{"compound": "gas-phase oxidative addition Ir(C2H4)Cp + HCl → IrH(C2H4)CpCl", "method": "ωB97X-D3(BJ)", "Hirshfeld charge on the Ir in the first reactant [e]": 0.16, "Cl-H distance (reacting bond in the second reactant) [Å]": 1.28, "Cl-H Mayer bond order (reacting bond in the second reactant)": 0.99, "Hirshfeld charge on the Cl in the second reactant [e]": -0.13}
{"compound": "the gas-phase oxidative addition Ir(acac)(CO)2 + HI → IrH(acac)I(CO)2", "system": "acac: acetylacetonate", "method": "ωB97X-D3(BJ)", "Hirshfeld charge on the Ir in the first reactant [e]": 0.09, "I-H distance (reacting bond in the second reactant) [Å]": 1.61, "I-H Mayer bond order (reacting bond in the second reactant)": 0.99, "Hirshfeld charge on the I in the second reactant [e]": -0.06}
{"compound": "gas-phase reaction of IrH(CO)3 with SiH2Cl2 giving the oxidative-addition product IrH2(SiHCl2)(CO)3", "method": "ωB97X-D3(BJ)", "Hirshfeld charge on the Ir in the first reactant [e]": -0.10, "Si-H distance (reacting bond in the second reactant) [Å]": 1.47, "Si-H Mayer bond order (reacting bond in the second reactant)": 0.94, "Hirshfeld charge on the Si in the second reactant [e]": 0.35}